Computed values

thermal ALD of Ru on Ru(0001) from Ru(PhEt)(chd), then O3, then H2, doses: 10 Pa for 2 s then 100 Pa for 10 s then 100 Pa for 10 s, with 5 s purges, PhEt: ethylbenzene, chd: 1,3-cyclohexadiene by a mean-field microkinetic model on optB88-vdW//rev-vdW-DF2 (worse than guessing on published processes) (remark: this model missed its lab check; the model has no sink for the precursor's carbon, so any that stays limits growth; self-limited growth) -> net growth per cycle of ruthenium at a deposition temperature of 200 °C 1.7 atoms/nm², net growth per cycle of ruthenium at a deposition temperature of 300 °C 2.3 atoms/nm², net growth per cycle of ruthenium at a deposition temperature of 400 °C 1.4 atoms/nm²